| Formula | System | Functional | Remark | Result |
|---|---|---|---|---|
| pseudomorphic Si$_{0.75}$Ge$_{0.25}$(001)-2×1 on the Si lattice (−1.0% strain), with co-adsorbed H on sites surrounding the reaction site | reaction Cl* + H* → HCl(g) (recombinative desorption) at neighbouring atoms of two dimers in one row (Si-Cl and Ge-H), 2.36 nm² surface cell | transition-state theory on RPBE//r²SCAN+rVV10 | r2SCAN+rVV10 missed its lab check on barriers; a lower path may exist; one random arrangement of the alloy; the saddle may be that of another motion | log10 k (k in s⁻¹) at 400 °C -4.0; log10 k (k in s⁻¹) at 600 °C 0.3; log10 k (k in s⁻¹) at 800 °C 3.0; log10 k (k in s⁻¹) at 1000 °C 4.8 |
| 6-layer stack of InSe in AbbA BccB CaaC AbbA BccB CaaC stacking | stacking listed bottom to top, anions in uppercase | rev-vdW-DF2 | not checked against measurements; sensitive to the choice of valence shells | areal binding energy per interlayer interface 15.87 meV/Å^2 |